formula & system & functional & remark & result \\
\hline
the reaction IrO(CH2CHCHCH2)* → Ir(CH2CHCHCH2)* + O* on Ir(111) & - & harmonic transition-state theory on optB88-vdW//rev-vdW-DF2 & the same calculation in rev-vdW-DF2 missed its lab check on barriers & base-10 logarithm of the forward reaction rate constant in s⁻¹ at 200 °C 8.5; base-10 logarithm of the forward reaction rate constant in s⁻¹ at 300 °C 9.3; base-10 logarithm of the forward reaction rate constant in s⁻¹ at 400 °C 9.9; log10 of the site-normalized backward rate constant in s⁻¹ at unit coverages, 300 °C 8.3 \\
the reaction SiBr3N(CH3)2* → N(CH3)2* + SiBr3* on Si-terminated TiSi(210) (axes b < c < a) & - & harmonic transition-state theory on RPBE//rev-vdW-DF2 & the reactant is unbound in this method, so this means little & base-10 logarithm of the forward reaction rate constant in s⁻¹ at 200 °C -3.6; base-10 logarithm of the forward reaction rate constant in s⁻¹ at 300 °C -0.8; base-10 logarithm of the forward reaction rate constant in s⁻¹ at 400 °C 1.1 \\
the reaction CCHCHCHC(C)CHC* → CCHC(C)CHCHCC* + H* on Ru(0001) precovered with 3.9 O per nm² & 1.02 nm² cell & harmonic transition-state theory on RPBE//rev-vdW-DF2 & - & base-10 logarithm of the forward reaction rate constant in s⁻¹ at 200 °C -3.6; base-10 logarithm of the forward reaction rate constant in s⁻¹ at 300 °C -0.6; base-10 logarithm of the forward reaction rate constant in s⁻¹ at 400 °C 1.5 \\
Al(CH3)* + H* → Al* + CH4* on the Co(0001) surface & - & harmonic transition-state theory on RPBE//rev-vdW-DF2 & - & 200 °C forward rate constant per site at unit coverages, log10(k/s⁻¹) -9.1; 300 °C forward rate constant per site at unit coverages, log10(k/s⁻¹) -5.3; 400 °C forward rate constant per site at unit coverages, log10(k/s⁻¹) -2.7; log10 of the site-normalized backward rate constant in s⁻¹ at unit coverages, 300 °C 0.1 \\
the reaction Rh(acac)(CO)2* + O* → Rh(acac)(CO)* + CO2* on Rh(111) precovered with 5.1 O per nm² & 1.57 nm² cell, acac: acetylacetonate & harmonic transition-state theory on RPBE//rev-vdW-DF2 & the barrier may be too low, as DFT didn't follow the whole path; DFT didn't follow the whole path; may be too fast, as any rise to the separated fragments isn't counted & 200 °C forward rate constant per site at unit coverages, log10(k/s⁻¹) -2.6; 300 °C forward rate constant per site at unit coverages, log10(k/s⁻¹) 0.1; 400 °C forward rate constant per site at unit coverages, log10(k/s⁻¹) 2.1 \\
ligand detachment step on Al3Ti(110) with Al termination (Ti(CH3CH(CH2)CH3)Cl3* → TiCl3* + CH3CH(CH2)CH3*) & - & harmonic transition-state theory on optB88-vdW//rev-vdW-DF2 & the same calculation in rev-vdW-DF2 missed its lab check on barriers & base-10 logarithm of the forward reaction rate constant in s⁻¹ at 200 °C 7.9; base-10 logarithm of the forward reaction rate constant in s⁻¹ at 300 °C 8.9; base-10 logarithm of the forward reaction rate constant in s⁻¹ at 400 °C 9.7; log10 of the site-normalized backward rate constant in s⁻¹ at unit coverages, 300 °C 9.7 \\
dissociation of adsorbed CH3CHCH into adsorbed CH3CCH and H on Mo(111) & - & harmonic transition-state theory on RPBE//rev-vdW-DF2 & - & base-10 logarithm of the forward reaction rate constant in s⁻¹ at 200 °C 7.3; base-10 logarithm of the forward reaction rate constant in s⁻¹ at 300 °C 8.4; base-10 logarithm of the forward reaction rate constant in s⁻¹ at 400 °C 9.1; log10 of the site-normalized backward rate constant in s⁻¹ at unit coverages, 300 °C 3.9 \\
surface reaction ScCl* → Sc* + Cl* on the Al/Sc-terminated Al3Sc(111) surface & - & harmonic transition-state theory on r2SCAN+rVV10//rev-vdW-DF2 & the same calculation in rev-vdW-DF2 missed its lab check on barriers; the saddle has no imaginary mode on a rigid slab & base-10 logarithm of the forward reaction rate constant in s⁻¹ at 200 °C 0.9; base-10 logarithm of the forward reaction rate constant in s⁻¹ at 300 °C 2.9; base-10 logarithm of the forward reaction rate constant in s⁻¹ at 400 °C 4.3; log10 of the site-normalized backward rate constant in s⁻¹ at unit coverages, 300 °C 12.3 \\
dissociation of adsorbed SiH3Cl into SiH3* and Cl* on Si-terminated t-WSi2(112) (tetragonal) & - & harmonic transition-state theory on RPBE//rev-vdW-DF2 & the reactant is unbound in this method, so this means little & base-10 logarithm of the forward reaction rate constant in s⁻¹ at 200 °C 6.7; base-10 logarithm of the forward reaction rate constant in s⁻¹ at 300 °C 7.5; base-10 logarithm of the forward reaction rate constant in s⁻¹ at 400 °C 8.0 \\
ALD surface step NiCl2* + H* → NiCl* + HCl* on the Ni-terminated δ-Ni2Si(100) slab (b < a < c convention) & - & harmonic transition-state theory on rev-vdW-DF2 & this method missed its lab check on barriers; the saddle has no imaginary mode on a rigid slab & 200 °C forward rate constant per site at unit coverages, log10(k/s⁻¹) 1.4; 300 °C forward rate constant per site at unit coverages, log10(k/s⁻¹) 3.5; 400 °C forward rate constant per site at unit coverages, log10(k/s⁻¹) 5.0; log10 of the site-normalized backward rate constant in s⁻¹ at unit coverages, 300 °C 10.4 \\
dissociation of adsorbed SiBr2Cl into SiBr2* and Cl* on Si-terminated t-MoSi2(112) (tetragonal) & - & harmonic transition-state theory on rev-vdW-DF2 & this method missed its lab check on barriers; the saddle has no imaginary mode on a rigid slab & base-10 logarithm of the forward reaction rate constant in s⁻¹ at 200 °C 10.5; base-10 logarithm of the forward reaction rate constant in s⁻¹ at 300 °C 10.9; base-10 logarithm of the forward reaction rate constant in s⁻¹ at 400 °C 11.1; log10 of the site-normalized backward rate constant in s⁻¹ at unit coverages, 300 °C 7.4 \\
dissociation of adsorbed N(CH3)3 into adsorbed CH3N(CH2)CH3 and H on Ni(111) & - & harmonic transition-state theory on rev-vdW-DF2 & this method missed its lab check on barriers & base-10 logarithm of the forward reaction rate constant in s⁻¹ at 200 °C 5.7; base-10 logarithm of the forward reaction rate constant in s⁻¹ at 300 °C 6.9; base-10 logarithm of the forward reaction rate constant in s⁻¹ at 400 °C 7.8; log10 of the site-normalized backward rate constant in s⁻¹ at unit coverages, 300 °C 5.2; log10 of the reactive uptake coefficient per gas-surface collision at T = 300 °C -1.0 \\
decomposition of adsorbed Al(C2H5)2 to adsorbed Al(C2H5) and adsorbed C2H5 on Al/Rh-terminated RhAl(110) & - & harmonic transition-state theory on RPBE//rev-vdW-DF2 & - & base-10 logarithm of the forward reaction rate constant in s⁻¹ at 200 °C 10.9; base-10 logarithm of the forward reaction rate constant in s⁻¹ at 300 °C 11.2; base-10 logarithm of the forward reaction rate constant in s⁻¹ at 400 °C 11.5; log10 of the site-normalized backward rate constant in s⁻¹ at unit coverages, 300 °C 7.4 \\
reaction 2 NH2* → NH3* + NH* on Hf/N-terminated HfN(100) & - & harmonic transition-state theory on rev-vdW-DF2 & this method missed its lab check on barriers; the program warned about an electronic state & 200 °C forward rate constant per site at unit coverages, log10(k/s⁻¹) 3.5; 300 °C forward rate constant per site at unit coverages, log10(k/s⁻¹) 5.6; 400 °C forward rate constant per site at unit coverages, log10(k/s⁻¹) 7.1 \\
the reaction Nb(CH3NCH2)* → Nb* + CH3NCH2* on Si-terminated NbSi2(10-12) & - & harmonic transition-state theory on RPBE//rev-vdW-DF2 & the surface itself rearranges & base-10 logarithm of the forward reaction rate constant in s⁻¹ at 200 °C -6.0; base-10 logarithm of the forward reaction rate constant in s⁻¹ at 300 °C -2.9; base-10 logarithm of the forward reaction rate constant in s⁻¹ at 400 °C -0.7; log10 of the site-normalized backward rate constant in s⁻¹ at unit coverages, 300 °C 4.2 \\
the reaction SiBr3* → SiBr2* + Br* on W(110) & - & harmonic transition-state theory on rev-vdW-DF2 & this method missed its lab check on barriers; a reactant or product has no intact minimum; further bonds break past the saddle & base-10 logarithm of the forward reaction rate constant in s⁻¹ at 200 °C 12.2; base-10 logarithm of the forward reaction rate constant in s⁻¹ at 300 °C 12.2; base-10 logarithm of the forward reaction rate constant in s⁻¹ at 400 °C 12.2 \\